Calculated properties

Formula  Case  Functional  Remark  Solution energy, taking up wurtzite ZnO and giving off monoclinic ZrO₂ [eV per Zn]
a free-standing (-111) film of 6 cation layers cut from monoclinic (P21/c) ZrO2  bare, doped with 1 Zn for Zr and 1 O vacancy per 44 Å² cell, dopants in the second cation layer  one-shot HSE06 on r2SCAN+rVV10 orbitals and geometries  not checked against measurements  1.601